DFT results

formula & symmetry & case & measured & theory & remark & result \\
\hline
rock-salt KCl & Fm-3m & - & band gap = 8.5 eV (NaCl structure, approximate value) & GW (G0W0@PBE) & - & computed direct gap E$_{g}$,dir 8.048 eV \\
tungsten ditelluride & - & sheet, +4% uniaxial strain in its plane, at right angles to a shortest lattice vector, other dimensions held & - & DFT-PBEsol & - & D(E) averaged from about 0.2 eV below to about 0.2 eV above E$_{F}$ 0.201 states/eV per atom \\
CaIrO3-type Ga2O3 & Cmcm & - & - & PBE+D3 & doubtful: it includes the strain energy of another functional's geometry & ΔE (vs. R-3c phase) 206.0 meV/atom \\
CuAu-ordered InGaSb$_{2}$ & - & - & - & DFT-PBE & without LO-TO splitting & top zone-centre optical mode 190 cm-1 \\
yttrium niobate & P2$_{1}$ & - & - & DFT (r2SCAN) & - & electron effective mass 1.55 mₑ \\
C2 Er1 Zr1 & R-3m & - & - & SevenNet-0 (machine-learned potential) & - & single-crystal elastic constant C44 112.6 GPa; Poisson's ratio (Voigt–Reuss–Hill average) 0.255; polycrystalline longitudinal elastic wave velocity v$_{l}$ 6.376 km s⁻¹; polycrystalline shear wave velocity 3.658 km s⁻¹; elastic Debye temperature θ$_{D}$ 495.3 K \\
Ge1 Sn1 & P6$_{3}$mc & - & - & DFT (LDA) & - & single-crystal elastic constant C44 27.26 GPa; Poisson's ratio (Voigt–Reuss–Hill average) 0.255; empirical-model Hv 5.068 GPa; polycrystalline longitudinal elastic wave velocity v$_{l}$ 4.219 km s⁻¹; polycrystalline shear wave velocity 2.421 km s⁻¹; elastic Debye temperature θ$_{D}$ 264.5 K \\
Co9 Nb1 Ti2 & Cmmm & +1.2% uniaxial strain along [100] & - & DFT-PBEsol & - & D(E) averaged from about 0.4 eV below to about 0.4 eV above E$_{F}$ 1.327 states/eV per atom; energy relative to the unstrained structure 1.555 meV/atom; uniaxial stress (tension positive) 3.995 GPa \\